With r2SCAN+D3(BJ), we obtain for CdSn₇O₈ (Amm2, #38) a unit-cell edge length a of 3.775 angstrom, a cell length b of 7.632 angstrom and a unit-cell parameter c of 18.98 angstrom.
Calculations on OsOCl2 (Immm) with rVV10 yield a density of states within about 0.2 eV of the Fermi energy of 0.235 states/eV per atom and a ⟨v_F⟩ of 7.679 10⁵ m/s.
Calculations on β-platinum dioxide with HSE06 yield a calculated min. direct gap of 2.266 eV.
Calculations on a Hf₆ZrTi₂(101̄0) slab (P6/mmm, #191) (8.4 Å thick film) with PET-OMAD-S (machine-learned potential) yield a surface formation energy of 2.06 J m-2.
Calculations on a MgZnO₂(100) slab (Pna2₁, #33) (14.1 Å thick film) with rigid-ion Morse (force field) yield a surface formation energy of 1.22 J m-2.
With HSE06, we obtain for Ti₂W (I4/mmm, #139) a density of states within about 0.4 eV of the Fermi energy of 1.142 states/eV per atom.
With r2SCAN+D3(BJ)-ATM, we obtain for a 2D slab of Hf₄SSe₆Te (Cm, #8) (1L) a cleavage energy of 0.25 J m-2.
Calculations on the neutral nickel vacancy (site 1 of 2) in AgNiSO₄F (P1̄, #2) (32-atom cell, μ_i = μ_i(pure element)) with GGA-PBEsol yield a formation enthalpy of 1.96 eV.
With HSE06, we obtain for neutral antisite zirconium on the palladium sublattice in ZrPdSb (Pnma, #62) (24 atoms per supercell) a density of states within about 0.4 eV of the Fermi energy of 0.430 states/eV per atom.
Calculations on neutral antisite gallium on the indium sublattice (site 3 of 3) in In₅GaSb₆ (P2, #3) (24-atom cell, μ_i = μ_i(pure element)) with optPBE-vdW yield a formation enthalpy of 0.01 eV.
With LDA, we obtain for a ruthenium atom occupying a tantalum lattice site (site 2 of 2) in Bi₄Ta₂O₁₁ (P1̄, #2) (1 of 4 replaced) a net spin magnetisation per cell of 3 Bohr magnetons and a maximum atom-resolved spin moment of 1.692 Bohr magnetons.
With GGA-PBEsol, we obtain for a neutral Pt-on-Zn antisite in Hf3PtCu2Zn3 (P31m) (27-atom cell, from the pure elements) a formation enthalpy of -1.04 eV.
With HSE06, we obtain for an AgBi₂Se₃Cl(010) slab (P2₁/m, #11) (4.1 Å thick film) a calculated min. direct gap of 2.243 eV.
With GGA-PBEsol, we obtain for Sc4In3N7 (R3) a heat of formation of -1.06 eV atom⁻¹.
With r2SCAN+D3(BJ), we obtain for a 2D slab of AlGeTe₃ (P3̄1m, #162) (1L) a hole eff. mass (directional harmonic avg.) of 0.235 m_0.
Calculations on Ga₂AlAsSb₂ (P1, #1) with HSE06 yield a median photon energy hν for optical transitions of 4.118 eV.